HSE06 run on hexagonal Ti3Sn, lithium at the tin position, substituted fraction x = 1/6 (remark: doubtful: it includes the strain energy of another functional's geometry) finished: ΔE_sub = 2.45 eV
rVV10 run on NiHfP2 [P4/nmm, #129], neutral phosphorus interstitial, 32-site supercell, all Δμ = 0 relative to the elemental phases (remark: doubtful: it includes the strain energy of another functional's geometry) finished: ΔE_f = 4.91 eV